Simulation summary

## surface reaction CuH* + H* = Cu* + H2* on the (111) facet of Cu
rev-vdW-DF2 results
Cu-H distance in the transition state (breaking bond): 1.85 Å
H-H distance in the transition state (forming bond): 1.06 Å
magnitude of the transition state's imaginary frequency (rigid slab): 829 cm-1
net Bader charge on the adsorbate in the transition state: -0.11 e
zero-point correction to the forward barrier: -0.06 eV